Simulation summary

Q: What does HSE06-D3(BJ)//r2SCAN+rVV10 give for the reaction [C8H11O2Si]* + Mo(CO)6 → [C8H11O2Si]Mo(CO)5* + CO at a full inhibitor layer of trimethoxy(phenyl)silane (bound by SiPh(OMe)3 + H* → SiC8H11O2* + CH4O; 2.1 per nm²) on non-crystalline SiO2 with 4.1 surface OH groups per square nanometer (1.45 nm² cell) (remark: not checked against measurements; one patch of a glass that a learned potential made; the slab has a lower form)?
A: The ETS relative to the separated reactants is 0.64 eV, the activation energy from the adsorbed state is 1.32 eV, the ΔE_rxn (separated reactants → adsorbed products) is 0.21 eV and the ΔE_rxn (separated reactants → separated products) is 0.44 eV.